Calculated properties

compound; space group; method; theoretical VBM–CBM gap [eV]
AgCrMo2O8; P-3m1; DFT-HSE06; 3.88
Sr2CaAlO4F; Fmmm; DFT-r2SCAN; 5.25